With r²SCAN, we obtain for BaB₂C₆ [Cm, monoclinic] an energy of formation of -0.25 eV per atom.
Calculations on CsBrF [Pmma, orthorhombic] with r²SCAN yield a density of 4.19 g/cm³ and a cohesive energy of 2.89 eV/atom.
With r2SCAN+rVV10, we obtain for SnSr₂Se₃ [Imm2, orthorhombic] an energy of formation of -1.73 eV per atom.
With r²SCAN, we obtain for bismuth antimonate [P2/c, monoclinic] an energy of formation of -1.45 eV per atom.